Calculated properties

When a Ca (111) (Fm-3m)/LiRhO2 (0001) (R-3m) stack is calculated with r²SCAN+rVV10 with HSE06 band edges (remark: this method failed a lab check: a barrier's change between two metals on one substrate), the electron barrier is 0.99 eV and the hole barrier is 2.39 eV.
We ran r²SCAN+rVV10 with HSE06 band edges on a HfW2 (111) (Fd-3m)/CaMg2Sb2 (0001) (P-3m1) stack (remark: this method failed a lab check: a barrier's change between two metals on one substrate) and found that its electron barrier is 0.13 eV and its hole barrier is 1.05 eV.